Calculated properties

Q: What does optPBE-vdW give for BeCdSeTe (Pmm2) (+0.5% biaxial strain in the (100) plane)?
A: The strain energy is 0.354 meV atom⁻¹ and the average of the two in-plane principal stresses (tension taken as positive) is 0.498 GPa.

Task: estimate the DFT-PBEsol result for MgNaAgSnS4 (I-4) (+0.8% uniaxial strain along [001]).
Answer: strain energy 0.096 meV atom⁻¹ and uniaxial stress σ (positive in tension) 0.161 GPa